Simulation summary

* Sr2NiTaO6 (Fm-3m), FM spin arrangement: r²SCAN+rVV10 total magnetic moment per atom 0.1 μB/atom
* NdBiTe (P4/nmm): r2SCAN total magnetic moment per atom 1.0 μB/atom
* CoFe7B4 (Amm2), 3 GPa: PBEsol total magnetic moment per atom 1.0 μB/atom
* B2 TiAu: r2SCAN (remark: doubtful) total magnetic moment per atom 0.6 μB/atom
* Fe5Ni6Al (Immm): PBEsol total magnetic moment per atom 1.3 μB/atom
* RaCrS2 (P4/nmm), spins alternating (100) planes: HSE06 total magnetic moment per atom 0.0 μB/atom
* Ba3IrO6 (Fm-3m): PBEsol+SOC total magnetic moment per atom 0.2 μB/atom
* Mn5B2 (C2/c), ε_[010] = +3%, uniaxial: HSE12s (remark: doubtful: the result may owe much to the strain of another method's geometry) total magnetic moment per atom 2.3 μB/atom
* Pt2NiAgCo8 (P2/m): BEEF-vdW total magnetic moment per atom 1.3 μB/atom
* Ni5Cu3 (Cmmm): r2SCAN total magnetic moment per atom 0.4 μB/atom
* SmAsSe (P4/nmm), biaxially strained by -3.6% in the (001) plane, cell otherwise fixed: PBEsol total magnetic moment per atom 1.7 μB/atom
* BaLuCuFeO5 (P4mm), ε_[110] = +1.5%, uniaxial: PBEsol+SOC (remark: not the ground state) total magnetic moment per atom 0.5 μB/atom
* Fe14CoPd (I4/mmm): PBEsol total magnetic moment per atom 2.3 μB/atom
* L12 Ni3Al: PBEsol total magnetic moment per atom 0.2 μB/atom [observed: saturation moment per atom = 0.0575 μB (L12)]
* Cr3Au5 (Cmmm), 2 GPa: r2SCAN (remark: not the ground state) total magnetic moment per atom 1.6 μB/atom
* Ba6Re2N6O (R-3), under biaxial strain of +1.6% in the (0001) plane: SOGGA total magnetic moment per atom 0.0 μB/atom